When an inhibitor layer of (dimethylamino)trimethylsilane (bound by SiMe3(NMe2) → SiC3H9* + C2H6N*, opening a bond of the surface) on amorphous SiO2 surface with 4.1 F atoms per nm² (A = 1.45 nm² per cell) is calculated with optB88-vdW//r²SCAN+rVV10 (remark: r2SCAN+rVV10 missed its lab check on layers' densities and losses; one more molecule would fit; one patch of a glass that a learned potential made; sensitive to the site; the slab has a lower form; this layer may not form), the saturation density of molecules, until sites are exhausted or further molecules bind over 1.5 eV more weakly than the first is 0.7 molecules per nm².

When a shorted metal-ferroelectric-metal structure of Pca2_1 Hf0.5Zr0.5O2(111) with Ru(0001) as top and bottom electrodes (6 cation planes thick, ordered alloy, hcp Ru strained to fit the film, abrupt single-domain model, polarization counted from cubic fluorite, with 1/4 O removed for each outermost cation at its top interface, polarized away from the top interface) is calculated with TASK on r²SCAN+rVV10 geometries (remark: not checked against measurements), the out-of-plane internal field E_int in the film (positive if parallel to the polarization) is 2.6 MV/cm.

We ran ωB97M-V/SMD//B3LYP-D4 on the aqueous cleavage of the Si-O bond of Si(OH)2F-OSi(OH)3 (a cluster model of SiO2) by H3PO4 with H3O⁺ (3 further explicit waters, etchant at 1 mol/L, its parts already together, associative path) (remark: this method missed its lab check) and found that its overall free-energy barrier ΔG‡ (25 °C, largest climb from the reactants or any earlier minimum) is 55.3 kJ mol⁻¹ and its log10 of the reaction rate per bond in 1/s from the Eyring equation at 25 °C with the preassociated etchant complex at 1 M is 3.1.

We ran r2SCAN on antimony replacing indium in ZB indium(III) phosphide (defect charge of +2) and found that its P Bader charge (mean of 4 atoms, 2.5 Å from defect centre) is -0.72 e and its In Bader charge (mean of 11 atoms, 4.2 Å from defect centre) is 0.82 e.

When the gas-phase reaction Nb(NtBu)(NEt2)3 + NH3 → Nb(NtBu)(NH2)(NEt2)2 + HNEt2 is calculated with r²SCAN-D4//PBE0-D3(BJ) (remark: not checked against measurements), the reaction enthalpy at 298 K is 6.7 kJ mol⁻¹.

We ran transition-state theory on r²SCAN+rVV10 on the reaction O-H* + MoCl5 → O-MoCl4* + HCl at a full inhibitor layer of dichlorodimethylsilane (bound by SiMe2Cl2 + H* → SiC2H6Cl* + HCl; 3.6 per nm²) on amorphous Al2O3 with 7.2 OH/nm² (surface cell area 1.11 nm², p = 10 Pa) (remark: not checked against measurements; from a constrained structure, not a true saddle; one patch of a glass that a learned potential made; the final products' energy is unknown; the slab has a lower form; with estimated vibrations) and found that its log10 of the net rate per site in s⁻¹ at 250 °C, for this reaction in the absence of competing ones is -43.6, its log10 of the net rate per site in s⁻¹ at 400 °C, for this reaction in the absence of competing ones is -34.5 and its log10 of the net rate per site in s⁻¹ at 550 °C, for this reaction in the absence of competing ones is -28.6.

When an H atom (neighbours Zn at 1.74 Å (which has 4 O), Zn at 1.95 Å (4 O); nearest O at 2.37 and 2.44 Å) with the most spin in its sphere at interstitial H (charge 0; as H on metal; nearest metals Zn at 1.7 Å, Zn at 2.0 Å, In at 3.1 Å, Ga at 3.1 Å and Zn at 3.3 Å) in amorphous In-Ga-Zn-O (In:Ga:Zn = 2:1:2) is calculated with LAK on r²SCAN geometries (remark: a learned potential made the glass; the structure isn't a minimum in HSE06; this form is never the stable one in HSE06), the ¹H isotropic hyperfine parameter a is 718 MHz, the A_min(¹H) (hyperfine principal value of smallest magnitude) is 716 MHz, the ¹H hyperfine coupling tensor principal component (intermediate in magnitude) is 717 MHz and the ¹H hyperfine coupling tensor principal component (largest in magnitude) is 720 MHz.

When an O atom (bonded to 3 In and 1 Ga at 1.82 to 2.41 Å) in non-crystalline In-Ga oxide of metal composition In:Ga = 1:1 (defect-free quenched configuration #3) is calculated with HSE06 on r²SCAN geometries (remark: such values missed their lab check; a learned potential made the glass; the sign means little, as η is near 1), the C_Q (e²qQ/h) of ¹⁷O is -2.49 MHz.